Simulation summary

The Cu-Ga pair (Cu_i–Ga_Si) in α-quartz SiO2 in #154 (charge +1, spin 1/2, about C1 symmetry, nucleus: Cu with 4 O at 1.85 to 2.37 Å, part of the defect and with the most spin) was studied in HSE06 (remark: transition-metal guests' couplings missed their lab check; much of the isotropic part may be the PAW potential's error; the orbital term is left out, and may be large), where its ⁶³Cu isotropic hyperfine constant equals -82.1 MHz. A C atom (bonded to 2 C and F, and to Zr of the surface) of intact adsorbed hexafluorobutadiene on hydroxylated (-111) surface of monoclinic ZrO2 with 4.5 bridging OH groups per nm² (coverage = 0.75/nm2) was studied in PBEsol ΔSCF on r²SCAN+rVV10 geometries (remark: its lab check passed, but had no case like this), where its BE(C 1s) relative to E_vac of the surface prior to adsorption (single-line experimental calibration) equals 290.57 eV. Mg on B's site next to a vacancy of N in h-BN in P63/mmc (at the measured lattice, charge 0, atom: Mg with 3 N at 1.90 to 2.29 Å and 2 B at 2.44 Å, part of the defect) was studied in HSE06 ΔSCF on r²SCAN geometries (remark: such values missed their lab check, which had only other elements; the frozen core may make Mg's shifts 10 to 20% too large), where its Mg 2p core-level shift with respect to Mg_B in the -1 charge state equals 1.95 eV. Within ωB97M-V/SMD//B3LYP-D4, the transition state in the aqueous oxidation of the Ge-H bond of GeH(SiH3)2-H (a cluster model of SiGe) by ClO⁻ (3 further explicit waters, etchant at 1 mol/L, one-step oxidation; at this point: Ge-O forms, H-O forms, Ge-H breaks and O-Cl breaks) is found to have a bond order (Wiberg) of the Ge–H linkage to the departing fragment of 0.64, an IAO net charge q(Ge) of the central atom of 0.06 e, an IAO partial charge of the leaving hydrogen atom of 0.07 e and a bond order (Wiberg) of the nascent Ge–O bond of 0.14. Within r²SCAN-D4/SMD//B3LYP-D4, the aqueous cleavage of the Si-H bond of SiH(NH2)2-H (a cluster model of hydrogen-rich nitride or polysilazane) by HF2⁻ (3 further explicit waters, etchant at 1 mol/L, a second alternative to the lowest path found, associative path) (remark: this method missed its lab check) is found to have a free energy of activation ΔG_act (25 °C, max. rise from reactants or any prior minimum) of 93.3 kJ/mol. A Ni dopant on a Sn site (Ni_Sn) in rutile SnO2 (charge +1, spin 1/2, about C2v symmetry, nucleus: Ni with 6 O at 1.85 to 1.93 Å, part of the defect, 1.93 Å from the atom with the most spin) was studied in DD-PBE0 on HSE06 geometries, where its ∫(ρ↑ − ρ↓) dV over the atom's Voronoi cell equals -0.020 electrons. Within rev-vdW-DF2, the H adatom on O-precovered, Si-terminated Mo3Si(110) (14.8 O/nm²) (in-plane cell area 1.35 nm²) (remark: the surface itself rearranges; the layer rearranges into a higher form than its reference, and a lower one may exist; the layer has a lower arrangement that the search missed) is found to have a q_Bader(ads) of -0.62 e, a ΔWF on adsorption of -0.34 eV and a maximum harmonic vibrational wavenumber of the adsorbate of 2239 cm-1. (W, N) co-doped rutile TiO2 with 1 W replacing Ti and 2 N replacing O in 16 formula units (most stable configuration found, relaxed to zero stress, Fmm2, undistorted rutile axes a ≤ b, single-domain at 0 K, fixed strain) was studied in r²SCAN+rVV10 with PBEsol's Born charges and ε∞ (remark: this method missed its lab check; the cell is polar, so this may be a frozen ferroelectric's response; undoped rutile TiO2 comes out much too soft), where its differential permittivity along b averaged over fields from −1 to +1 MV/cm equals 210, its change in polarization along b on applying 1 MV/cm equals 18.51 μC/cm2 and its dielectric energy density at an applied field of 1 MV/cm in the b direction equals 7.32 J/cm³. The recoil ejection of Ge from the surface of clean Si0.5Ge0.5(100) with the p(2×2) buckled-dimer reconstruction (single trajectory, Ge bonded to 3 Si atoms of the slab and 0.05 Å lower than the highest atom, given 8.459 eV of kinetic energy along the outward normal, 1.22 nm² supercell, T = 0 K) was studied in r²SCAN molecular dynamics, where its Ge restoring force (t = 115.92 fs) equals 0.93 eV/Å, its Ge restoring force (t = 147.72 fs) equals 0.50 eV/Å and its Ge restoring force (t = 179.51 fs) equals 0.20 eV/Å. Within HSE06 + one-dimensional multiphonon theory, interstitial O in wurtzite ZnO in P63mc (net spin 1 μB at charge +1 and 0 μB at charge 0) (remark: from an extrapolated curve; such values missed their lab check badly, and real capture can be far faster) is found to have a direct MPE hole capture cross section at 300 K (initial charge 0) of 2.3e-16 cm², a direct MPE hole capture cross section at 150 K (initial charge 0) of 2.4e-16 cm², a direct MPE hole capture cross section at 450 K (initial charge 0) of 2.2e-16 cm², a C_p (300 K, direct multiphonon capture, defect charge q = 0 before capture) of 2.1e-09 cm³/s and a thermal activation energy of σ_p near 300 K, hole capture by the defect in charge state 0 of 0.00 eV. Within r2SCAN, a Zn atom (bonded to 4 O; 3.69 Å from the defect) at an O vacancy (charge 0; the missing O was bonded to 2 In and 1 Zn; nearest metals Zn at 1.2 Å, In at 1.9 Å, In at 2.1 Å, Zn at 3.2 Å and Zn at 3.4 Å) in amorphous In-Zn-O with In:Zn = 1:3 (remark: not checked against measurements; a learned potential made the glass; with the core hole its sign may differ) is found to have a Zn 1s BE shift (initial state only) vs. mean Zn BE of the defect-free film of 0.03 eV and an initial-state contribution to the Zn 1s binding energy shift, referenced to the same atom with no defect present of 0.16 eV. Sn on Hf's site next to Y on Hf's site in monoclinic HfO2 in P21/c (charge 0, spin 1/2, about C1 symmetry, nucleus: Sn with 6 O at 2.00 to 2.13 Å, part of the defect, 2.71 Å from the atom with the most spin) was studied in HSE06 (remark: the isotropic part lacks core polarization), where its A(¹¹⁹Sn) principal value (smallest in magnitude) equals 91.6 MHz, its intermediate-magnitude principal value of the ¹¹⁹Sn hyperfine tensor equals 93.9 MHz and its largest-magnitude ¹¹⁹Sn A-tensor principal component equals 111 MHz. Within rev-vdW-DF2, Hf(N(CH3)2)2CpN adsorbed on Hf/N-terminated HfN(100) is found to have a length of the longest C-C bond within the adsorbed species of 1.42 Å. A Ga atom (bonded to 4 O; to 6 O without the defect; 3.97 Å from the defect) at interstitial H (charge -1; as H on metal; nearest metals In at 1.9 Å, In at 2.1 Å, Ga at 2.8 Å, In at 3.0 Å and Ga at 3.0 Å) in a-InGaZnO (In:Ga:Zn = 1:4:1) was studied in LAK on r²SCAN geometries (remark: such values missed their lab check; a learned potential made the glass; usually not the lowest form at this charge), where its ⁷¹Ga quadrupole coupling C_Q (eQV_zz/h) equals 22.3 MHz. An H atom (neighbours Zn at 1.62 Å (which has 3 O), Zn at 1.82 Å (4 O); nearest O at 2.60 and 2.67 Å) at an O vacancy holding one H (charge -1; as H on metal; the missing O was bonded to 4 Zn; nearest metals Zn at 1.8 Å, Zn at 1.8 Å, Zn at 2.0 Å, Zn at 2.2 Å and Ga at 3.1 Å) in amorphous Ga-Zn-O with Ga:Zn = 1:2 was studied in LAK on r²SCAN geometries (remark: such values missed their lab check, which had only other elements; a learned potential made the glass; it may ionize in a larger cell; metals trap two of the electrons, and in HSE06 such forms are almost never as stable as charge +1), where its ²H NMR quadrupolar coupling parameter C_Q equals 0.069 MHz and its quadrupolar asymmetry parameter η_Q equals 0.11. The band of the rock of GeH3 bonded to Ge (2 modes per cell) at the reacting site after the step GeH4(g) → GeH3* + H* (at two bonded surface atoms (bare Ge and bare Ge)) on otherwise hydrogen-covered silicon (110) face (in-plane cell area of 1.3 nm²) was studied in rev-vdW-DF2 (remark: the product may have lower forms), where its intensity-weighted average harmonic wavenumber equals 451 cm-1. Within PBEsol on rescaled r²SCAN geometries, a free-standing 1.04 nm thick (111) film of AuAl2 in Fm-3m (9 atomic layers, both faces Al-terminated and cut 0.87 Å above the next Au layer, 300 K, current along [1-21]) (remark: not checked against measurements) is found to have a ballistic conductance per width G/W at -0.2 eV relative to the Fermi level of 10.1 G₀/nm, a ballistic conductance per width G/W at -0.1 eV relative to the Fermi level of 9.24 G₀/nm, a ballistic conductance per width G/W at +0.1 eV relative to the Fermi level of 9.19 G₀/nm and a ballistic conductance per width G/W at +0.2 eV relative to the Fermi level of 7.81 G₀/nm. Randomly placed Zn atoms on Si sites in NiSi in Pnma (12.0 per 100 lattice sites, or 24% of the Si sites) was studied in PBEsol (remark: a cell changed shape, which a film might not allow), where its Fermi-level DOS per atom equals 0.28 states/(eV atom). Within PBEsol on r²SCAN geometries, an Ni atom inserted into amorphous SiBCN containing 8% H (charge state q = +1, electron chemical potential at midgap, average over the cells' most stable sites) (remark: not checked against measurements; the glass is a bond-switching model; the guest binds to a flaw of the glass in some cells; charge or spin leaves the guest in some cells; the glass settled further in some cells; this method may prefer other sites) is found to have a solution energy referenced to bulk Ni of 0.70 eV and an insertion energy relative to an isolated Ni atom of -4.76 eV. Within DD-r²SCAN, the vacancy-Si pair (V_O–Si_Hf) in HfZrO4 in #7 (on the O sublattice with 2 Hf and 2 Zr neighbours, average bond length 2.19 Å, total magnetization 1 μB for q = +1 and 0 μB for q = 0, in a metastable structure at q = 0) (remark: one charge is never the lowest (negative U); such values missed their lab check) is found to have a photoluminescence linewidth at 0 K for recombination of a conduction-band electron with the defect in charge state +1 of 0.47 eV. Mo(111) with H at the transition state for inward diffusion (1.9 hydrogen atoms nm⁻², on the path linking the energetically preferred surface and subsurface (to 2.15 Å depth) positions) was studied in rev-vdW-DF2 (remark: run without spin, though it may be magnetic), where its smaller of the two hydrogen normal-mode frequencies transverse to the reaction path with the host immobilized equals 1338 cm-1 and its larger of the two hydrogen normal-mode frequencies transverse to the reaction path with the host immobilized equals 1924 cm-1. Within collision-limit rate theory on CCSD(T)//ωB97X-D3(BJ), the gas-phase protolysis Rh(OH)Cl2 + H2O → Rh(OH)2Cl + HCl (remark: the same calculation in ωB97M-V missed its lab check on rates; no saddle was found, and the real rate may be far lower; a ground state's spin is unsure) is found to have a log10 of an upper bound on the high-pressure-limit rate coefficient in cm³ molecule⁻¹ s⁻¹ at 100 °C of -16.1, a log10 of an upper bound on the high-pressure-limit rate coefficient in cm³ molecule⁻¹ s⁻¹ at 200 °C of -14.7, a log10 of an upper bound on the high-pressure-limit rate coefficient in cm³ molecule⁻¹ s⁻¹ at 300 °C of -13.8 and a log10 of an upper bound on the high-pressure-limit rate coefficient in cm³ molecule⁻¹ s⁻¹ at 400 °C of -13.1. the reaction of the F⁻ anion with SiH(GeH3)2–OH (model compound for SiGe) that cleaves the Si–O linkage in water (associative alternative to the lowest reaction path identified, at 1 M etchant with 3 more explicit waters) was studied in ωB97M-V/SMD//B3LYP-D4 (remark: this method missed its lab check; rough, as a constrained structure stands in for a saddle), where its free energy of activation ΔG_act (25 °C, max. rise from reactants or any prior minimum) equals 91.1 kJ/mol. Within transition-state theory on r²SCAN+rVV10, a single Fe adatom on the bare W termination of WC(0001) (remark: this method missed its lab check on barriers) is found to have a k_hop per path along the easiest direction (T = 25 °C) of 5.5e+07 s⁻¹, a k_hop per path along the easiest direction (T = 100 °C) of 4.8e+08 s⁻¹, a k_hop per path along the easiest direction (T = 250 °C) of 5.8e+09 s⁻¹ and a k_hop per path along the easiest direction (T = 400 °C) of 2.3e+10 s⁻¹. Within optB88-vdW//rev-vdW-DF2, the reaction AlH(CH3)2* → AlH(CH3)* + CH3* on Al-terminated RuAl(100) precovered with 1.9 tmm per nm² (1.07 nm² cell, tmm: trimethylenemethane) (remark: this method puts whole depositions too far uphill) is found to have a reaction energy with each species adsorbed separately of 0.39 eV. Within r2SCAN, the H-Al pair (H_i–Al_Sc) in cubic Sc2O3 in #206 (charge +1, C1 symmetry, atom: the defect's Al, with 6 O as neighbours) is found to have a largest wavenumber from the one-atom partial Hessian (rest of the lattice frozen) of 412 cm-1, a single-atom vibrational frequency along the axis of intermediate stiffness with all other atoms frozen of 390 cm-1 and an Einstein wavenumber along the softest principal axis (all other atoms fixed) of 342 cm-1. the elementary step C2H5* + * → C2H4* + H* on Rh(100) was studied in harmonic transition-state theory on optB88-vdW//rev-vdW-DF2 (remark: the same calculation in rev-vdW-DF2 missed its lab check on barriers), where its log10 k_f(200 °C) in s⁻¹ equals 10.6, its log10 k_f(300 °C) in s⁻¹ equals 11.0, its log10 k_f(400 °C) in s⁻¹ equals 11.3 and its log10 of the backward rate constant in site⁻¹ s⁻¹ at 300 °C and unit coverages equals 6.6. the reaction Ir(hfac)* + O* → Ir(CF3C(O)CC(CF3)O)* + OH* on Ir(100) (hfac: hexafluoroacetylacetonate) was studied in harmonic transition-state theory on r²SCAN+rVV10//rev-vdW-DF2 (remark: the same calculation in rev-vdW-DF2 missed its lab check on barriers), where its log10(k_f/s⁻¹) at 200 °C, per site at unit coverages equals 1.7, its log10(k_f/s⁻¹) at 300 °C, per site at unit coverages equals 3.8, its log10(k_f/s⁻¹) at 400 °C, per site at unit coverages equals 5.3 and its log10 of the backward rate constant in site⁻¹ s⁻¹ at 300 °C and unit coverages equals -0.1. Within r²SCAN on r²SCAN+rVV10 geometries, an O atom (in C12H10Co2O6; bonded to C, and to Al of the surface; O-C 1.19 Å, O-surface Al 2.02 Å) of reacted dicobalt hexacarbonyl tert-butylacetylene (rearranged) on bare (10-10) face of AlN (coverage = 0.59/nm2) (remark: other products may be lower; less sure, as electrons probably drifted into a level that the hole pulls down) is found to have a Bader charge on O in the core-hole state, including the charge of the hole of -0.80 e and an adsorbate's uptake of Bader electrons in response to core ionisation (overstates the charge transfer) of 0.23. Within HSE06 on r²SCAN+rVV10 geometries, P21/c HfO2 co-doped with 12.5% Y and 6.25% Ti on the cation sublattice, charge-compensated by vacancies on 3.12% of O sites (stress-free, Hf26Y4Ti2O62 SQS supercell, one configuration) (remark: not checked against measurements) is found to have a computed E_gap (counting any defect levels) of 4.54 eV. Within HSE06, near-interface N_O plus H in an a-HfO2/a-In3GaZn2O8 stack (z = 6.4 Å into amorphous In3GaZn2O8, with z = 0 at interface 1) (remark: one site in one model; shallow levels aren't counted; the passivant doesn't stay bonded at the defect; includes a wider rearrangement of the stack; a more oxidized form may be more stable; its depth differs with its charge) is found to have a stable defect charge at E_F − E_V = 0, with E_V that of a-In3GaZn2O8 of 6 e. the reaction Ru(cymene)(tmm)* + O* → Ru(CH2C(CH)CH2)(cymene)* + OH* on Ru(0001) precovered with 7.5 O per nm² (1.59 nm² cell, cymene: p-cymene, tmm: trimethylenemethane) was studied in harmonic transition-state theory on optB88-vdW//rev-vdW-DF2 (remark: the same calculation in rev-vdW-DF2 missed its lab check on clean surfaces' barriers; may be too fast, as any rise to the separated fragments isn't counted), where its log10(k_f/s⁻¹) at 200 °C, per site at unit coverages equals 4.5, its log10(k_f/s⁻¹) at 300 °C, per site at unit coverages equals 5.9 and its log10(k_f/s⁻¹) at 400 °C, per site at unit coverages equals 6.9.